Calculated properties

The (100) surface of CaGa3Al [I4mm] (6.5 Å film) was studied in r2SCAN+SOC (remark: doubtful: it includes the strain energy of another functional's geometry), where its surface energy per unit area equals 0.79 J/m2.

The (100) surface of RbNa2SbO4 [I-42m] (14.9 Å film) was studied in HSE06, where its conduction band minimum below the vacuum level equals 3.23 eV.

The (110) facet of Al5Ta4 [I4/mmm, No. 139] (12.5 Å thick film) was studied in HSE06, where its D(E) averaged from about 0.2 eV below to about 0.2 eV above E_F equals 0.317 states/eV per atom.

I at the S position (site 1 of 2) in Zn3S2Te [P3m1, No. 156] (25% I doping) was studied in r2SCAN, where its unit cell dimension a equals 4.048 Å, its c lattice constant equals 10.49 Å, its mean distance between the dopant and its 4 nearest neighbours equals 2.912 Å and its volume change per atom equals 10.71 %.

Ca5SrS6 [C2/m, No. 12] was studied in r2SCAN+D3(BJ)-ATM (remark: doubtful), where its average electron effective mass equals 0.42 m₀.

The (100) facet of AlTa [I41/amd, No. 141] (9.8 Å thick film) was studied in HSE06, where its WF equals 4.56 eV.

Within PBEsol, the (010) facet of ZrIn2F6 [C2/m, No. 12] (3.9 Å thick film) is found to have a conduction band minimum below the vacuum level of 2.99 eV.

A neutral missing Al atom in Al2Rh2FeMnTi2 [P-4m2, No. 115] (32-atom supercell) was studied in r2SCAN+rVV10 (remark: doubtful), where its D(E) averaged from about 0.4 eV below to about 0.4 eV above E_F equals 0.550 states/eV per atom, its spin polarization P close to the Fermi level equals 0.85 %, its net μ_spin per cell equals 5.903 μ_B and its largest on-site spin moment equals 3.553 μ_B.

A neutral Mo vacancy (site 1 of 3) in TaWMo6 [P4/mmm] (32-atom cell, from the pure elements) was studied in PET-MAD-S 1.6 (machine-learned potential), where its E_form equals 3.58 eV.

Within HSE06, the (11-20) facet of Ga3B2NP4 [R3m, No. 160] (5.2 Å thick film) is found to have an ionisation energy of 5.68 eV.

Within vdW-DF-cx, P substituting for Te in NiAs-type MgTe [P63/mmc] (1 in 24) is found to have a calculated width of the largest electronic gap close to E_F of 1.034 eV and a calculated gap between the highest occupied and lowest unoccupied levels of 0.000 eV. As measured, undoped MgTe (phase not stated) has a band gap of 3.6 eV.

Within HSE06, ScZrTaO6 [P42nm] is found to have a unit cell dimension a of 4.792 Å, a c lattice constant of 9.501 Å, a density ρ of 6.290 g/cc, a mean nearest-neighbour (NN) spacing of 2.011 Å and a minimum interatomic distance of 1.981 Å.

Within r2SCAN, Ga3PdAgRhY3 [P-6, No. 174] is found to have a density ρ of 7.380 g/cc, a mean nearest-neighbour (NN) spacing of 2.762 Å, a unit cell dimension a of 7.351 Å, a c lattice constant of 3.813 Å, an average distance d_avg from Pd to the 9 nearest atoms of 2.871 Å and an average distance d_avg from Ag to the 9 nearest atoms of 2.935 Å.

A two-dimensional crystal of NiTeS [P3m1, No. 156] (2 ML) was studied in LDA, where its D(E) averaged from about 0.2 eV below to about 0.2 eV above E_F equals 0.502 states/eV per atom.

A neutral missing Sr atom in GaYSr [P4/nmm, No. 129] (vs. pure elements, 24 atoms/cell) was studied in MACE-MPA-0 (machine-learned potential), where its E_form equals 1.79 eV.

Within PBEsol, the (100) facet of MnPdLaGe2 [I-4m2, No. 119] (6.4 Å thick film) is found to have a surface energy per unit area of 1.53 J/m2.

A two-dimensional crystal of LiO2Cl [P42/ncm, No. 138] (3 ML) was studied in r2SCAN+D3(BJ), where its direction-averaged hole mass m_h (harmonic mean) equals 3.104 m₀.

Within PBEsol, InBi3Se6 [Cmc21, No. 36] is found to have a direction-averaged hole mass m_h (harmonic mean) of 0.407 m₀, a G_VRH of 16.43 GPa, an aggregate Young's modulus Y (VRH) of 44.06 GPa, a Poisson's ratio (Voigt–Reuss–Hill average) of 0.341 and a polycrystalline longitudinal sound velocity of 3.082 km/s.

A neutral Ru-on-La antisite in Ru2LaSrSi2 [P4mm, No. 99] (24-atom supercell) was studied in PBEsol, where its D(E) averaged from about 0.4 eV below to about 0.4 eV above E_F equals 0.720 states/eV per atom.

Pb at the Hf position (site 2 of 2) in NbTa2Hf3C6 [P-3m1, No. 164] (1 out of 9) was studied in PBEsol, where its energy of substitution equals 8.34 eV.

Within HSE06, the (110) facet of ordered PbS0.5Se0.5 [I41/amd, No. 141] (10.6 Å thick film) is found to have an ionisation energy of 4.65 eV.

The (001) surface of InCrO3 [Pnma] (7.7 Å film) was studied in LDA+U (remark: not the ground state), where its largest on-site spin moment equals 2.844 μ_B.

AlGa2CoIr2Ti3 [Amm2, No. 38] was studied in PBEsol, where its unit cell dimension a equals 2.929 Å, its unit-cell parameter b equals 12.34 Å, its c lattice constant equals 7.097 Å, its density ρ equals 9.755 g/cc, its mean nearest-neighbour (NN) spacing equals 2.542 Å and its average distance d_avg from Ga to the 12 nearest atoms equals 2.744 Å.

Within HSE06, CuAuBa2 [Amm2, No. 38] is found to have a D(E) averaged from about 0.2 eV below to about 0.2 eV above E_F of 0.621 states/eV per atom and an average electron speed at the Fermi level of 4.863 10⁵ m/s.

The (11-20) facet of Al2CoTi [R-3m, No. 166] (8.3 Å thick film) was studied in WC (remark: doubtful: it includes the strain energy of another functional's geometry), where its surface energy per unit area equals 1.70 J/m2.

Sn2Cd2PAs3 [C2, No. 5] was studied in r2SCAN, where its volume per atom equals 27.6 Å³ per atom.

Within PBEsol, a neutral missing W atom in hübnerite (WMnO4) (24-atom supercell) is found to have a net μ_spin per cell of 14 μ_B and a largest on-site spin moment of 3.539 μ_B.

The (11-20) facet of Pb4SSe2Te [R3m, No. 160] (4.3 Å thick film) was studied in PBEsol, where its calculated min. direct gap equals 1.523 eV.

Within PBEsol, the (100) surface of ScTaCo2Bi2 [Pmn21] (8.6 Å film) is found to have a conduction band minimum below the vacuum level of 4.02 eV.

Within r2SCAN+SOC, the (110) facet of In3CuAu2Y2Ca [Amm2, No. 38] (3.6 Å thick film) is found to have a D(E) averaged from about 0.2 eV below to about 0.2 eV above E_F of 0.700 states/eV per atom.

The (110) facet of GaCuAuSc [F-43m, No. 216] (4.5 Å thick film) was studied in r2SCAN+SOC (remark: doubtful: it includes the strain energy of another functional's geometry), where its surface energy per unit area equals 1.24 J/m2.

Within r2SCAN, a neutral missing Y atom (4-fold site) in InIr4Y5 [P4/mmm, No. 123] (40-atom supercell) is found to have a mean radial displacement of the defect's first coordination shell (positive outward) of 0.066 Å and a displacement d_max of the most displaced host atom of 0.195 Å.